Relaxed structures from a DFT study of interstitial H near the interface of Al2O3 on Ge(001)

They can include metastable forms and reference structures, such as a clean host or a free molecule. Learned potentials proposed many of the starting structures, and made any amorphous part.

A periodic cell (Al52Ge96H5O90, charge -1), relaxed in r2SCAN:
243
Lattice="11.3521 0 0 0 11.3521 0 0.9681 0.4424 29.8057" pbc="T T T"
O 8.525 8.744 0.079
Ge 5.028 10.565 0.417
Ge 2.069 1.955 0.519
Ge 4.405 4.226 0.479
Ge 7.486 1.415 0.684
Ge 10.598 4.87 0.727
Ge 1.08 6.531 0.809
Ge 7.466 7.439 0.83
Ge 9.884 9.701 0.875
Ge 3.361 0.309 1.885
Ge 5.979 2.924 1.913
Ge 0.3 3.025 1.913
Ge 3.081 5.729 1.955
Ge 5.834 8.791 1.975
Ge 8.852 5.844 2.096
Ge 0.243 8.459 2.072
Ge 8.777 0.055 2.188
Ge 1.761 10.109 3.212
Ge 4.471 7.244 3.331
Ge 10.289 1.543 3.384
Ge 7.343 4.399 3.363
Ge 4.639 1.583 3.498
Ge 1.762 4.293 3.463
Ge 7.338 9.99 3.54
Ge 10.191 7.217 3.622
Ge 0.367 0.117 4.767
Ge 8.802 2.961 4.777
Ge 5.936 5.839 4.776
Ge 3.084 8.669 4.76
Ge 5.982 0.116 4.91
Ge 3.162 2.928 4.904
Ge 0.316 5.731 4.872
Ge 8.772 8.633 4.973
Ge 1.701 7.229 6.238
Ge 4.518 10.034 6.243
Ge 10.259 10.091 6.247
Ge 1.733 1.493 6.282
Ge 7.42 1.55 6.271
Ge 10.216 4.34 6.253
Ge 4.562 4.41 6.251
Ge 7.344 7.182 6.301
Ge 8.841 0.136 7.684
Ge 0.275 2.92 7.664
Ge 5.976 2.973 7.667
Ge 3.129 5.811 7.66
Ge 8.802 5.761 7.674
Ge 0.276 8.629 7.668
Ge 5.932 8.631 7.678
Ge 3.138 11.431 7.696
Ge 4.561 1.526 9.094
Ge 10.227 1.542 9.128
Ge 1.701 4.356 9.064
Ge 7.399 4.36 9.103
Ge 4.526 7.22 9.094
Ge 10.207 7.194 9.1
Ge 1.697 10.032 9.091
Ge 7.387 10.052 9.076
Ge 3.084 2.907 10.5
Ge 8.789 2.942 10.542
Ge 5.973 5.801 10.469
Ge 11.648 5.766 10.506
Ge 3.093 8.61 10.5
Ge 8.78 8.622 10.512
Ge 6.005 11.484 10.524
Ge 11.663 11.472 10.502
Ge 4.548 4.357 11.82
Ge 10.252 4.318 11.944
Ge 1.694 7.196 11.943
Ge 7.347 7.193 11.945
Ge 4.51 10.061 11.859
Ge 10.24 10.056 11.875
Ge 1.704 1.482 12.005
Ge 7.416 1.531 12.017
Ge 5.88 2.99 13.322
Ge 3.18 5.75 13.27
Ge 8.818 5.756 13.313
Ge 5.859 8.648 13.29
Ge 11.67 8.711 13.311
Ge 11.57 2.846 13.447
Ge 3.074 11.32 13.399
Ge 8.954 11.481 13.389
Ge 10.181 7.304 14.648
Ge 7.331 10.1 14.583
Ge 4.559 1.435 14.729
Ge 1.778 4.314 14.673
Ge 7.378 4.348 14.745
Ge 4.411 7.259 14.766
Ge 1.401 10.245 14.935
Ge 10.094 1.628 15.101
Ge 11.725 5.899 15.854
Ge 6.423 0.513 15.96
Ge 6.219 6.109 15.975
Ge 8.555 8.596 15.996
Ge 2.662 8.466 16.122
Ge 3.027 2.749 16.155
Ge 7.864 2.539 16.355
O 7.466 7.256 16.662
O 1.408 7.112 16.854
Ge 11.576 0.659 17.009
H 11.007 5.187 17.014
O 1.665 1.984 17.229
O 9.094 9.542 17.344
O 6.298 3.146 17.368
O 3.584 9.073 17.446
H 5.963 11.49 17.356
O 3.562 3.557 17.657
O 5.781 5.868 17.719
O 0.727 10.595 17.91
O 8.65 2.499 18.025
H 10.596 1.163 18.127
O 6.474 9.167 18.192
Al 5.224 4.247 18.388
Al 6.611 7.364 18.538
Al 1.84 3.254 18.618
Al 1.017 6.751 18.612
Al 4.771 9.167 18.669
O 1.777 5.15 18.825
Al 7.036 2.434 18.962
Al 8.375 9.383 18.957
O 11.42 3.202 19.052
O 5.791 1.276 19.232
O 10.752 6.227 19.341
O 8.157 7.6 19.381
O 1.378 8.214 19.406
Al 11.81 9.689 19.4
Al 9.891 2.253 19.48
O 5.077 7.687 19.586
O 6.616 3.959 19.742
O 4.377 4.79 19.842
O 10.117 9.166 19.783
O 4.465 10.391 19.913
O 7.735 10.646 20.041
Al 11.148 4.635 20.121
Al 6.043 11.273 20.202
O 8.14 1.875 20.294
O 2.492 3.063 20.269
Al 9.798 7.461 20.323
Al 2.729 4.967 20.379
O 10.29 0.716 20.578
O 9.734 3.767 20.718
O 1.384 10.701 20.703
Al 5.629 4.431 21.14
Al 3.122 10.485 21.084
O 3.023 6.567 21.184
O 1.056 5.047 21.304
Al 4.57 7.513 21.283
Al 8.588 11.667 21.32
Al 8.368 3.108 21.573
Al 11.642 0.439 21.657
O 5.685 6.126 21.703
O 11.16 7.438 21.727
O 8.787 6.98 21.812
Al 2.743 2.403 21.885
Al 1.414 6.71 21.914
O 3.461 0.662 22.02
O 3.533 9.011 22.014
O 6.259 11.495 21.987
O 4.579 3.298 22.074
O 6.251 8.509 22.12
O 0.986 1.893 22.34
Al 7.093 6.978 22.287
O 7.247 4.195 22.352
O 8.769 1.67 22.56
O 8.517 10.338 22.666
Al 4.917 0.6 23.064
Al 10.046 7.114 23.057
Al 6.771 9.88 23.1
O 11.28 10.888 23.162
O 2.588 3.26 23.514
O 1.674 6.793 23.597
Al 4.311 3.461 23.82
Al 3.861 9.072 23.767
O 5.124 10.382 23.887
O 7.411 6.436 23.957
Al 9.761 10.251 23.97
Al 0.908 2.691 24.053
Al 7.121 4.579 24.105
O 10.381 5.787 24.228
O 9.995 8.458 24.192
O 4.839 1.827 24.32
Al 8.863 1.832 24.268
O 10.297 2.885 24.427
O 4.444 7.601 24.392
O 5.316 4.774 24.536
O 7.378 2.755 24.594
O 2.595 10.021 24.647
Al 1.053 10.912 24.565
Al 12.129 5.936 24.714
O 7.153 9.119 24.835
O 9.03 11.571 24.997
O 1.323 1.233 25.065
O 0.874 4.247 25.178
Al 9.944 4.397 25.388
Al 4.913 6.343 25.44
Al 7.66 7.468 25.373
O 11.227 10.063 25.593
O 8.166 4.709 25.681
Al 10.726 8.254 25.947
Al 5.181 1.469 26.061
O 12.018 6.969 26.154
O 6.585 11.73 26.19
Al 7.31 3.24 26.345
Al 6.428 9.971 26.268
O 9.055 7.631 26.422
Al 3.252 10.141 26.369
O 3.731 0.575 26.467
O 6.353 6.882 26.471
O 2.77 3.092 26.653
O 3.78 5.875 26.718
Al 8.4 11.678 26.741
Al 2.131 1.435 26.77
O 5.656 2.982 26.829
O 8.505 2.144 26.954
Al 0.919 3.836 26.956
O 10.457 4.047 27.047
O 2.763 8.501 26.966
O 4.887 9.592 26.959
O 1.702 10.964 27.233
Al 2.149 6.826 27.27
O 7.923 9.957 27.327
Al 11.273 10.567 27.441
O 11.947 2.166 27.5
Al 3.478 4.34 27.608
O 9.994 11.74 27.579
O 10.721 8.902 27.665
Al 10.148 2.272 27.776
O 1.787 5.08 27.867
Al 8.989 8.662 27.954
Al 6.405 6.816 28.277
Al 3.89 8.604 28.434
O 6.252 5.179 28.873
O 8.008 7.449 28.901
H 5.56 10.522 28.867
O 2.622 1.352 28.985
O 2.555 7.318 28.973
Al 2.143 11.031 29.001
O 5.256 7.779 29.069
H 10.984 5.043 29.159
O 11.778 10.789 29.311
O 9.633 2.59 29.449
O 3.965 3.765 29.36
O 3.308 9.911 29.456
O 7.332 0.736 29.659

A periodic cell (Al52Ge96H5O90, charge -1), relaxed in r2SCAN:
243
Lattice="11.3521 0 0 0 11.3521 0 0.9681 0.4424 29.8057" pbc="T T T"
O 8.525 8.738 0.079
Ge 5.033 10.571 0.418
Ge 2.064 1.948 0.514
Ge 4.402 4.22 0.48
Ge 7.485 1.417 0.685
Ge 10.597 4.877 0.728
Ge 1.077 6.535 0.809
Ge 7.465 7.439 0.845
Ge 9.883 9.7 0.88
Ge 3.363 0.317 1.883
Ge 5.983 2.93 1.912
Ge 0.301 3.029 1.906
Ge 3.085 5.739 1.946
Ge 5.838 8.803 1.979
Ge 8.858 5.851 2.105
Ge 0.249 8.467 2.071
Ge 8.779 0.062 2.185
Ge 1.765 10.12 3.209
Ge 4.471 7.255 3.327
Ge 10.291 1.553 3.379
Ge 7.347 4.406 3.363
Ge 4.643 1.596 3.494
Ge 1.766 4.306 3.453
Ge 7.343 10.005 3.54
Ge 10.198 7.231 3.622
Ge 0.373 0.131 4.757
Ge 8.81 2.975 4.774
Ge 5.942 5.855 4.768
Ge 3.09 8.684 4.756
Ge 5.989 0.135 4.906
Ge 3.171 2.951 4.894
Ge 0.327 5.748 4.866
Ge 8.784 8.654 4.968
Ge 4.57 4.432 6.247
Ge 10.225 4.362 6.245
Ge 1.709 7.247 6.235
Ge 4.524 10.057 6.235
Ge 10.272 10.11 6.245
Ge 1.741 1.519 6.26
Ge 7.429 1.568 6.268
Ge 7.353 7.204 6.285
Ge 0.298 2.95 7.647
Ge 3.143 0.113 7.677
Ge 8.858 0.161 7.679
Ge 5.986 2.995 7.659
Ge 3.144 5.839 7.658
Ge 8.812 5.79 7.658
Ge 0.285 8.646 7.667
Ge 5.949 8.658 7.661
Ge 4.564 1.554 9.082
Ge 10.25 1.581 9.108
Ge 1.722 4.381 9.06
Ge 7.406 4.398 9.083
Ge 10.216 7.209 9.099
Ge 4.545 7.261 9.081
Ge 1.704 10.073 9.07
Ge 7.403 10.075 9.063
Ge 11.683 0.167 10.489
Ge 3.108 2.944 10.505
Ge 8.818 2.996 10.507
Ge 5.984 5.836 10.457
Ge 11.661 5.775 10.507
Ge 8.79 8.644 10.504
Ge 3.12 8.672 10.472
Ge 6.007 11.506 10.498
Ge 4.569 4.41 11.829
Ge 10.257 10.089 11.842
Ge 7.417 1.596 11.938
Ge 1.726 7.248 11.883
Ge 7.357 7.216 11.943
Ge 4.527 10.102 11.87
Ge 1.732 1.511 12.008
Ge 10.273 4.318 11.969
Ge 3.163 5.809 13.246
Ge 5.945 3.04 13.3
Ge 8.854 5.797 13.31
Ge 5.83 8.64 13.296
Ge 11.753 8.79 13.255
Ge 8.888 11.504 13.292
Ge 3.139 11.407 13.423
Ge 11.56 2.791 13.489
Ge 7.268 10.179 14.522
Ge 1.745 4.37 14.603
Ge 10.254 7.388 14.569
Ge 4.554 1.617 14.739
Ge 7.446 4.38 14.758
Ge 4.391 7.272 14.809
Ge 1.399 10.358 14.909
Ge 10.002 1.424 15.137
Ge 11.725 5.956 15.818
Ge 8.569 8.66 15.836
Ge 6.372 0.57 15.936
Ge 6.267 6.157 15.983
Ge 3.239 3.182 16.117
Ge 2.617 8.525 16.153
Ge 7.886 2.537 16.415
O 7.548 7.366 16.522
O 4.159 4.419 16.936
O 1.379 7.137 16.894
H 10.958 5.246 16.953
Ge 10.433 11.037 17.142
O 2.208 2.382 17.31
O 9.102 9.613 17.326
H 5.929 11.454 17.31
O 6.393 3.125 17.42
O 3.519 9.098 17.516
O 6.084 5.944 17.782
O 11.817 10.278 17.911
O 8.674 2.453 18.099
O 6.496 9.175 18.222
H 9.818 0.452 18.349
Al 5.355 4.381 18.279
Al 0.978 6.642 18.608
Al 6.614 7.406 18.633
Al 1.644 3.172 18.707
Al 4.768 9.187 18.673
O 1.746 5.029 18.772
Al 7.018 2.428 19.008
Al 8.364 9.377 19.012
O 11.291 3.06 19.097
O 5.763 1.279 19.262
O 10.693 6.14 19.336
O 8.171 7.603 19.392
Al 11.802 9.525 19.497
Al 9.78 2.181 19.585
O 5.059 7.701 19.594
O 1.344 8.029 19.559
O 4.381 4.692 19.733
O 6.684 3.978 19.781
O 10.083 9.11 19.826
O 4.462 10.383 19.94
O 7.715 10.627 20.082
Al 11.059 4.567 20.155
Al 6.026 11.281 20.228
O 2.457 3.018 20.276
Al 2.74 4.898 20.321
Al 9.768 7.392 20.347
O 8.074 1.832 20.367
O 10.236 0.684 20.658
O 1.364 10.637 20.705
O 9.678 3.716 20.801
Al 5.596 4.399 21.103
Al 3.113 10.457 21.1
O 1.029 5.015 21.241
O 3.04 6.473 21.163
Al 4.542 7.479 21.285
Al 8.525 11.636 21.407
Al 8.29 3.082 21.636
Al 11.622 0.393 21.678
O 5.663 6.093 21.662
O 11.108 7.382 21.72
Al 1.394 6.686 21.831
O 8.746 6.918 21.827
Al 2.722 2.373 21.898
O 3.447 0.63 22.034
O 3.502 8.962 22.011
O 6.258 11.478 22.013
O 4.53 3.298 22.057
O 6.231 8.465 22.142
O 0.97 1.851 22.346
Al 7.056 6.922 22.311
O 7.188 4.175 22.405
O 8.708 1.646 22.621
O 8.491 10.297 22.714
Al 4.903 0.566 23.083
Al 10.015 7.075 23.067
Al 6.749 9.827 23.137
O 11.267 10.845 23.178
O 2.567 3.224 23.522
O 1.633 6.762 23.528
Al 4.29 3.446 23.816
Al 3.829 9.032 23.77
O 5.095 10.34 23.885
O 7.374 6.408 23.985
Al 9.751 10.219 24.01
Al 0.888 2.663 24.066
Al 7.09 4.551 24.151
O 10.362 5.755 24.234
O 9.977 8.421 24.202
O 4.835 1.813 24.315
Al 8.841 1.812 24.323
O 10.281 2.861 24.449
O 4.416 7.561 24.388
O 7.357 2.739 24.644
O 5.285 4.749 24.555
O 2.576 9.994 24.648
Al 1.038 10.886 24.582
Al 12.125 5.915 24.683
O 7.13 9.09 24.862
O 9.02 11.544 25.029
O 1.308 1.207 25.073
O 0.867 4.231 25.172
Al 9.93 4.381 25.402
Al 7.647 7.44 25.397
Al 4.899 6.323 25.454
O 11.202 10.037 25.599
O 8.151 4.698 25.714
Al 10.718 8.221 25.956
Al 5.178 1.456 26.065
O 12.023 6.948 26.127
O 6.576 11.708 26.206
Al 6.423 9.95 26.299
Al 7.301 3.229 26.393
O 9.047 7.608 26.439
Al 3.245 10.123 26.371
O 3.724 0.557 26.455
O 6.336 6.865 26.486
O 2.764 3.077 26.65
O 3.768 5.859 26.728
Al 2.128 1.42 26.777
Al 8.392 11.656 26.773
O 5.644 2.961 26.854
O 8.503 2.124 26.969
Al 0.913 3.823 26.953
O 2.757 8.481 26.957
O 4.876 9.573 26.968
O 10.453 4.033 27.054
O 1.695 10.945 27.23
Al 2.141 6.807 27.267
O 7.92 9.935 27.348
O 11.943 2.152 27.499
Al 11.268 10.543 27.454
Al 3.469 4.323 27.614
O 9.992 11.72 27.597
O 10.725 8.872 27.672
Al 10.15 2.256 27.787
O 1.776 5.064 27.867
Al 8.992 8.641 27.975
Al 6.401 6.801 28.293
Al 3.881 8.586 28.433
O 6.254 5.16 28.87
O 8.003 7.435 28.917
H 5.553 10.522 28.874
O 2.622 1.341 28.975
O 2.543 7.309 28.967
Al 2.142 11.02 29.002
O 5.246 7.762 29.076
H 10.979 5.062 29.16
O 11.779 10.775 29.31
O 3.96 3.759 29.358
O 3.306 9.898 29.45
O 9.636 2.591 29.452
O 7.336 0.74 29.646

A periodic cell (Al52Ge96H5O90, charge +1), relaxed in r2SCAN:
243
Lattice="11.3521 0 0 0 11.3521 0 0.9681 0.4424 29.8057" pbc="T T T"
O 8.522 8.743 0.074
Ge 5.019 10.571 0.417
Ge 2.055 1.96 0.522
Ge 4.394 4.233 0.481
Ge 7.473 1.425 0.673
Ge 10.592 4.88 0.734
Ge 1.074 6.542 0.813
Ge 7.461 7.443 0.828
Ge 9.874 9.708 0.873
Ge 3.355 0.32 1.886
Ge 5.975 2.937 1.912
Ge 0.298 3.039 1.922
Ge 3.078 5.743 1.957
Ge 5.833 8.801 1.974
Ge 8.849 5.857 2.103
Ge 0.238 8.475 2.072
Ge 8.772 0.072 2.18
Ge 1.756 10.125 3.216
Ge 4.469 7.259 3.333
Ge 10.283 1.557 3.387
Ge 7.339 4.411 3.367
Ge 4.636 1.597 3.497
Ge 1.762 4.31 3.467
Ge 7.337 10.007 3.537
Ge 10.189 7.234 3.624
Ge 0.365 0.139 4.775
Ge 8.801 2.979 4.782
Ge 5.936 5.857 4.779
Ge 3.084 8.688 4.762
Ge 5.984 0.134 4.908
Ge 3.165 2.947 4.905
Ge 0.317 5.751 4.873
Ge 8.773 8.653 4.973
Ge 1.701 7.249 6.239
Ge 4.52 10.056 6.242
Ge 1.736 1.522 6.287
Ge 7.419 1.568 6.274
Ge 4.563 4.43 6.256
Ge 10.218 4.363 6.256
Ge 7.346 7.202 6.304
Ge 10.258 10.11 6.253
Ge 8.846 0.161 7.689
Ge 0.283 2.954 7.67
Ge 5.981 2.995 7.67
Ge 3.133 5.837 7.663
Ge 8.808 5.784 7.677
Ge 0.28 8.649 7.671
Ge 5.936 8.656 7.678
Ge 3.144 11.457 7.696
Ge 4.566 1.551 9.098
Ge 10.243 1.566 9.126
Ge 1.707 4.398 9.08
Ge 7.413 4.375 9.104
Ge 4.537 7.241 9.095
Ge 10.21 7.22 9.108
Ge 1.708 10.053 9.086
Ge 7.39 10.074 9.079
Ge 6.02 0.163 10.528
Ge 3.095 2.941 10.503
Ge 8.811 2.963 10.543
Ge 5.99 5.824 10.461
Ge 11.651 5.808 10.533
Ge 3.104 8.639 10.499
Ge 8.781 8.646 10.52
Ge 11.676 11.49 10.497
Ge 4.563 4.395 11.817
Ge 4.531 10.076 11.858
Ge 10.221 10.113 11.873
Ge 1.69 1.526 11.995
Ge 7.442 1.554 12.016
Ge 10.258 4.347 11.957
Ge 7.348 7.214 11.95
Ge 1.699 7.263 11.966
Ge 5.939 3.039 13.299
Ge 3.177 5.776 13.256
Ge 8.822 5.783 13.324
Ge 5.878 8.669 13.309
Ge 11.618 8.766 13.332
Ge 3.163 11.437 13.359
Ge 8.958 11.504 13.423
Ge 11.559 2.859 13.466
Ge 1.812 4.308 14.645
Ge 7.364 10.083 14.626
Ge 4.656 1.49 14.715
Ge 10.21 7.296 14.686
Ge 7.46 4.31 14.77
Ge 4.478 7.207 14.757
Ge 1.662 10.153 14.857
Ge 10.141 1.603 15.166
Ge 11.761 5.863 15.838
Ge 6.456 0.506 15.978
Ge 6.257 6.038 15.976
Ge 8.558 8.535 16.042
Ge 3.113 2.776 16.1
Ge 2.755 8.364 16.13
Ge 7.954 2.466 16.37
Ge 0.633 0.403 16.537
O 7.465 7.206 16.709
O 1.451 7.081 16.842
H 11.028 5.161 16.993
O 1.791 1.87 17.096
O 6.384 3.135 17.373
H 5.95 11.526 17.372
O 3.459 9.175 17.481
O 8.991 9.483 17.483
O 3.578 3.52 17.655
O 5.718 5.826 17.704
O 11.859 10.836 18.012
O 8.703 2.305 18.069
O 6.285 9.093 18.099
Al 5.228 4.188 18.396
Al 1.86 3.119 18.581
Al 1.044 6.723 18.601
Al 6.487 7.269 18.558
H 9.991 9.18 18.643
Al 4.631 9.15 18.721
O 1.695 5.056 18.823
Al 7.866 9.414 18.854
Al 7.05 2.433 18.981
O 11.421 3.025 18.977
O 5.714 1.369 19.262
O 10.747 6.202 19.284
O 1.502 8.215 19.314
O 8.05 7.681 19.391
Al 0.671 9.73 19.365
Al 9.864 2.201 19.532
O 4.996 7.669 19.604
O 10.32 9.057 19.591
O 6.628 3.988 19.717
O 4.362 4.745 19.835
O 4.427 10.412 19.943
Al 11.202 4.561 20.008
O 7.598 10.673 20.016
O 2.485 2.997 20.248
Al 9.761 7.399 20.279
Al 5.933 11.387 20.261
O 8.088 1.879 20.357
Al 2.711 4.9 20.37
O 10.24 0.658 20.538
O 9.765 3.726 20.659
O 1.408 10.705 20.713
Al 5.633 4.407 21.138
O 2.984 6.519 21.163
Al 3.127 10.483 21.166
O 1.027 4.994 21.272
Al 4.523 7.475 21.325
Al 8.495 0.319 21.36
Al 11.598 0.439 21.65
Al 8.418 3.113 21.615
O 5.672 6.109 21.685
O 11.132 7.429 21.651
O 8.772 6.957 21.767
Al 2.73 2.378 21.892
Al 1.373 6.654 21.892
O 3.51 8.977 22.03
O 6.275 11.561 22.014
O 3.475 0.656 22.056
O 4.581 3.283 22.078
O 6.24 8.498 22.105
O 0.965 1.882 22.319
O 7.271 4.207 22.333
Al 7.079 6.964 22.276
O 8.829 1.662 22.578
O 8.496 10.312 22.642
Al 10.039 7.102 23.026
Al 4.928 0.612 23.114
Al 6.76 9.838 23.13
O 11.269 10.871 23.141
O 2.572 3.256 23.494
O 1.616 6.8 23.564
Al 4.295 3.46 23.829
Al 3.842 9.055 23.792
O 7.414 6.435 23.938
O 5.114 10.362 23.863
Al 9.754 10.236 23.965
Al 0.89 2.693 24.053
Al 7.114 4.578 24.096
O 10.369 5.775 24.197
O 9.986 8.443 24.158
Al 8.863 1.829 24.299
O 4.82 1.835 24.354
O 10.295 2.89 24.424
O 4.43 7.564 24.358
O 5.311 4.772 24.526
O 7.367 2.759 24.564
O 2.584 10.02 24.646
Al 1.038 10.909 24.562
Al 12.112 5.934 24.708
O 7.14 9.104 24.835
O 1.315 1.23 25.048
O 9.009 11.547 24.98
O 0.875 4.25 25.168
Al 9.93 4.402 25.383
Al 4.902 6.333 25.445
Al 7.654 7.449 25.372
O 11.201 10.058 25.572
O 8.152 4.713 25.666
Al 10.717 8.25 25.937
Al 5.171 1.466 26.095
O 12.008 6.968 26.139
O 6.573 11.719 26.188
Al 7.304 3.24 26.328
Al 6.421 9.959 26.281
O 9.052 7.626 26.408
Al 3.232 10.144 26.381
O 3.717 0.572 26.48
O 6.343 6.876 26.464
O 2.766 3.096 26.651
O 3.763 5.874 26.717
Al 8.392 11.663 26.732
Al 2.119 1.441 26.767
O 5.667 2.977 26.841
O 8.522 2.137 26.877
O 4.87 9.58 26.938
Al 0.905 3.843 26.95
O 10.446 4.058 27.037
O 2.744 8.499 26.961
O 1.68 10.968 27.223
Al 2.132 6.827 27.272
O 7.918 9.945 27.323
Al 11.258 10.563 27.441
O 11.931 2.169 27.478
Al 3.456 4.347 27.62
O 9.98 11.736 27.572
O 10.716 8.896 27.653
Al 10.137 2.272 27.756
O 1.768 5.084 27.867
Al 8.987 8.651 27.952
Al 6.397 6.816 28.278
Al 3.875 8.6 28.433
O 6.233 5.181 28.87
O 8.004 7.444 28.899
H 5.544 10.524 28.871
O 2.595 1.362 28.987
O 2.55 7.316 28.974
Al 2.126 11.039 28.997
O 5.252 7.79 29.063
H 10.975 5.047 29.169
O 11.763 10.789 29.304
O 9.594 2.601 29.414
O 3.949 3.771 29.367
O 3.296 9.92 29.439
O 7.317 0.744 29.654
